## GaN(0001), with H on three in four of the top Ga atoms, recoil ejection of N from the surface, single trajectory, N bonded to 4 Ga atoms of the slab and 2.31 Å lower than the highest atom, given 11.93 eV of kinetic energy along the outward normal, 1.05 nm² supercell, T = 0 K
r2SCAN molecular dynamics results
restoring force on N at 4.29 fs: 3.77 eV/Å
restoring force on N at 8.95 fs: 4.15 eV/Å
restoring force on N at 13.29 fs: 5.60 eV/Å
restoring force on N at 20.12 fs: 3.30 eV/Å
restoring force on N at 27.63 fs: 2.77 eV/Å
restoring force on N at 37.94 fs: 0.91 eV/Å

## amorphous In-Zn oxide (In:Zn = 2:1), O atom (bonded to 2 In and 1 Zn; 2.61 Å from the defect) at an O vacancy with one H 3.8 Å away (charge -1; as H on metal; the missing O was bonded to 3 In and 1 Zn; the metals nearest to the vacant site are Zn at 1.8 Å, In at 1.8 Å, In at 2.2 Å, Zn at 2.9 Å and In at 3.2 Å)
r²SCAN results
remark: not checked against measurements; a learned potential made the glass; it may ionize in a larger cell; metals trap two of the electrons, and in HSE06 such forms are almost never as stable as charge +1; without the cell's charged background, about 0.2 eV higher per unit of positive charge; with the core hole its sign may differ
initial-state O 1s core-level binding energy shift relative to the O average in the defect-free film: -0.25 eV
O 1s binding energy shift in the initial-state approximation, relative to the same atom without the defect: 0.10 eV

## As dangling bond (backed by one Al, one Ga and one In) with added SH near the interface of Al2O3 on As-terminated In0.5Ga0.5As(001), depth 0.8 Å in In0.5Ga0.5As from interface 2, between its lower As-terminated (001) face and Al2O3
HSE06 results
remark: one site in one model; shallow levels aren't counted; a lower structure may be missing; the passivant also bonds to other atoms; includes a wider rearrangement of the stack; a nearby site is lower; a lower state of another sort isn't counted
stable charge state across the In0.5Ga0.5As band gap: 0.00 e

## InGaZnO4 (indium gallium zinc oxide) [P2/m], complex of a zinc-on-gallium antisite defect and a gallium monovacancy, ordered cation arrangement, net magnetization 0 μB (q = -2), 1 μB (q = -3), local-minimum rather than ground-state structure for q = -2
HSE06 results
remark: one charge is never the lowest (negative U); may be a broken-symmetry spin state; the pair isn't bound at some charges; the carrier's state changes on the way, so the curve is extrapolated; the carrier changes its orbital on the way; such barriers missed their lab check, and real ones can be far lower
Marcus barrier for electron capture in charge state -2: 0.07 eV

## amorphous In-Zn-O with In:Zn = 1:2, O atom (bonded to 4 Zn at 1.93 to 2.17 Å), pristine, quenched model 3
r2SCAN with semicore states results
remark: such values missed their lab check; a learned potential made the glass
¹⁷O QCC (C_Q): -2.58 MHz

## Si(100)-(2×1), with one H on each dimer atom, etch step (*Si)2(*SiH)Si• + C2F6(g) → (*Si)2(*SiH)SiF + CF3(CF2)(g) (the dangling bond taking F from C2F6), 1.18 nm² cell
transition-state theory on rev-vdW-DF2//r2SCAN+rVV10 results
remark: r2SCAN+rVV10 missed its lab check on barriers; semilocal DFT tends to lower or remove radicals' barriers
log10 of the elementary-step rate per free surface site in s⁻¹ from the gas at p = 1 Torr and T = 25 °C: -9.7
log10 of the elementary-step rate per free surface site in s⁻¹ from the gas at p = 1 Torr and T = 250 °C: -4.5
log10 of the elementary-step rate per free surface site in s⁻¹ from the gas at p = 1 Torr and T = 600 °C: -1.5
log10 of the forward rate constant (s⁻¹) at 25 °C, starting from the adsorbed reactant: -1.3
log10 of the forward rate constant (s⁻¹) at 250 °C, starting from the adsorbed reactant: 5.1

## O/Ir(111) at θ = 1/4 ML, fcc hollow sites, (2×2), band of the antisymmetric C-H stretch of CH2 bonded to C and Ir (one mode per cell) at the reacting site after the step Pt(MeCp)Me3 → C9H15Pt* + H* (Pt(MeCp)Me3 dissociates at a C-H bond of the ring's methyl), simulation cell of 1.0 nm²
GGA-PBEsol results
remark: such values missed their lab check in r2SCAN+rVV10; the product may have lower forms
harmonic vibrational frequency: 3027 cm^-1

## β-Si3N4 [P63/m], interstitial Rh, charge +2, spin 1/2, about Ci symmetry
DD-PBE0 on HSE06 geometries results
integrated spin density summed over all N sites: 0.21 electrons
integrated spin density summed over all Rh sites: 0.78 electrons
integrated spin density summed over all Si sites: 0.00 electrons